Formula	Symmetry	Case	Theory	Remark	Result
CaH12O6Cl2	P321	neutral Cl vacancy, 42-atom cell	r2SCAN	-	total spin magnetic moment of the cell 1 μ_B; maximum local spin moment 0.017 μ_B
CsRbCd2P2	P-3m1	Ge substituting for P, 1 in 8	LDA	doubtful	total spin magnetic moment of the cell 0.443 μ_B; maximum local spin moment 0.179 μ_B
LaZnF5	C2/c	neutral La vacancy, 28-atom cell	PBEsol	-	total spin magnetic moment of the cell 3 μ_B; maximum local spin moment 0.310 μ_B
trigonal Ba2SH2	No. 164	Sb_S center, substituted fraction x = 1/6	HSE06	-	total spin magnetic moment of the cell 1 μ_B; maximum local spin moment 0.481 μ_B
ramsdellite TiO2	-	Sb_Ti center, 6.25% Sb substitution	r2SCAN	-	total spin magnetic moment of the cell 1 μ_B; maximum local spin moment 0.203 μ_B
Ge2AlTaO6	-	Bi_Ge center in a sheet, substituted fraction x = 1/6	r2SCAN	-	total spin magnetic moment of the cell 1 μ_B; maximum local spin moment 0.285 μ_B
KCrS2	R3m	Sn substituting for Cr, 1 in 7	LAK	-	total spin magnetic moment of the cell 17 μ_B; maximum local spin moment 3.037 μ_B
orthorhombic Ca2GeO4	No. 70	Sb_Ge center, substituted fraction x = 1/6	AM05	-	total spin magnetic moment of the cell 0.974 μ_B; maximum local spin moment 0.212 μ_B
rhombohedral Sc2TiVO6	No. 146	Hf_Sc center (site 2 of 2), 25% Hf substitution	PBEsol	not the ground state	total spin magnetic moment of the cell 5 μ_B; maximum local spin moment 1.863 μ_B
orthorhombic AgCu2PS4	No. 31	Ir_Ag center, substituted fraction x = 1/4	PBEsol	-	total spin magnetic moment of the cell 1.986 μ_B; maximum local spin moment 0.590 μ_B
cubic LiTl2FeF6	No. 225	V_F× center, 40-site supercell	PBEsol+U	-	total spin magnetic moment of the cell 19 μ_B; maximum local spin moment 4.192 μ_B
InSb2O4Br	P4/mmm	neutral Br vacancy, 32-atom cell	r2SCAN+rVV10	doubtful	total spin magnetic moment of the cell 0.076 μ_B; maximum local spin moment 0.002 μ_B
orthorhombic Mg2TiSiN4	No. 31	V_Si× center, 32-site supercell	PBEsol	-	total spin magnetic moment of the cell 4 μ_B; maximum local spin moment 0.538 μ_B
monoclinic CuSe2Br	No. 14	As_Se center (site 1 of 2), substituted fraction x = 1/16	LDA	doubtful: the moment doesn't fit the electron count, so bands are partly filled on this k-mesh	total spin magnetic moment of the cell 0.860 μ_B; maximum local spin moment 0.123 μ_B
trigonal VSn4S3Se7	No. 156	Bi_Sn center (site 2 of 4), substituted fraction x = 1/12	HISS	doubtful: the cells may differ in a second way, such as a distortion that only some of them made, so their differences needn't come from the stated change	total spin magnetic moment of the cell 3.557 μ_B
rhombohedral InGa4Al2P7	No. 160	V_P× center (site 1 of 7), 42-site supercell	HSE06	doubtful	total spin magnetic moment of the cell 1 μ_B
Cs2SrMgBi2	P-4m2	neutral Bi interstitial, 24-atom cell	r2SCAN	-	total spin magnetic moment of the cell 1 μ_B; maximum local spin moment 0.187 μ_B
trigonal Mg2SiO4	No. 164	In_Si center, 12.5% In substitution	PBEsol	-	total spin magnetic moment of the cell 0.987 μ_B; maximum local spin moment 0.183 μ_B
rhombohedral ordered In0.5Al0.5O	No. 166	V_In× center, 28-site supercell	HSE06	doubtful	total spin magnetic moment of the cell 0.500 μ_B; maximum local spin moment 0.041 μ_B
orthorhombic YWN3	No. 63	V_W× center, 30-site supercell	r2SCAN	-	total spin magnetic moment of the cell 6 μ_B
monoclinic LiV3O8	No. 11	Vac_O× center (site 5 of 8), 48-site supercell	r2SCAN	-	total spin magnetic moment of the cell 2 μ_B; maximum local spin moment 0.366 μ_B
cubic Nb3Al2C	No. 213	Cr_Nb center, 8.33% Cr substitution	mBJ	-	total spin magnetic moment of the cell 0.989 μ_B; maximum local spin moment 1.200 μ_B
tetragonal Na2MnSnSe4	No. 81	Na_Mn× center, 32-site supercell	PBEsol	-	total spin magnetic moment of the cell 4 μ_B; maximum local spin moment 4.050 μ_B
hexagonal Ba2Ag2AsSb	No. 187	V_As× center, 24-site supercell	r2SCAN+D4	doubtful: the moment doesn't fit the electron count, so bands are partly filled on this k-mesh	total spin magnetic moment of the cell 0.556 μ_B; maximum local spin moment 0.023 μ_B
pseudo-hollandite TlCr5S8	-	V_S× center (site 1 of 4), 28-site supercell	r2SCAN	not the ground state	total spin magnetic moment of the cell 32 μ_B; maximum local spin moment 3.216 μ_B
Pb5SnS3Se3	P3m1	N substituting for S (site 1 of 3), 1 in 9	r2SCAN	doubtful	total spin magnetic moment of the cell 0.500 μ_B; maximum local spin moment 0.069 μ_B
monoclinic CaMnGe2O7	No. 5	V_O× center (site 2 of 4), 33-site supercell	PBEsol	-	total spin magnetic moment of the cell 9 μ_B; maximum local spin moment 2.750 μ_B
orthorhombic MgCd2SnO4	No. 38	Mg_i× center, 32-site supercell	PBEsol+D3(BJ)	doubtful	total spin magnetic moment of the cell 0.220 μ_B; maximum local spin moment 0.058 μ_B
Mg2TeO5	C2/c	neutral Te vacancy, 48-atom cell	TM	-	total spin magnetic moment of the cell 6.003 μ_B; maximum local spin moment 0.986 μ_B
monoclinic ScInAlN3	No. 10	V_In× center (site 2 of 2), 48-site supercell	rMS-RPBEl	doubtful	total spin magnetic moment of the cell 1.037 μ_B
trigonal W2Mo2SSe7	No. 156	V_Mo× center (next to 6 Se), 36-site supercell	rev-vdW-DF2	doubtful: the moment doesn't fit the electron count, so bands are partly filled on this k-mesh	total spin magnetic moment of the cell 0.750 μ_B; maximum local spin moment 0.121 μ_B
W2S3Se	P3m1	Ta substituting for W (next to 3 S and 3 Se), 25% Ta	r2SCAN+D3(BJ)	doubtful: the moment doesn't fit the electron count, so bands are partly filled on this k-mesh	total spin magnetic moment of the cell 0.720 μ_B; maximum local spin moment 0.404 μ_B